formula & symmetry & method & remark & ΔEf [eV atom⁻¹] \\
\hline
GaAlAs2 & P63mc & DFT-LDA & doubtful: it includes the strain energy of another functional's geometry & -0.17 \\